Computed values

Within r2SCAN, Sn on Se's site in Zn4SeS3 in P-43m (an ordered alloy) is found to have a dNN(Sn–S) at q = +4 of 2.53 Å, an off-center displacement of Sn (charge state +4) of 1.74 Å, a dNN(Sn–Zn) at q = -2 of 2.43 Å and an off-center displacement of Sn (charge state -2) of 0.01 Å.